When the (110) surface of K3Hg8In3 (space group Immm) is calculated with r²SCAN+rVV10, the work function is 2.63 eV.
We ran r²SCAN on a (332)-oriented tetragonal Zr4MnCu surface (space group I422, no. 97) and found that its work function is 3.79 eV.
When a (101)-oriented monoclinic V2Cr2C3 surface (space group C2/m, no. 12) is calculated with r²SCAN, the work function is 4.25 eV.
When the (10-14) surface of CaY2O (space group R-3m) is calculated with r²SCAN, the work function is 3.08 eV.
When a (111)-oriented orthorhombic ThRu2B2 surface (space group Fddd, no. 70) is calculated with GGA-PBEsol, the work function is 3.29 eV.
We ran r²SCAN+rVV10 on a (10-10)-oriented hexagonal Y3GeN2 surface (space group P63/mmc, no. 194) and found that its work function is 2.66 eV.
When a (100)-oriented orthorhombic YPtGe surface (space group Pnma, no. 62) is calculated with r²SCAN, the work function is 2.51 eV.
We ran r²SCAN on the (102) surface of HoRh4Si2 (space group Pnma) and found that its work function is 3.79 eV.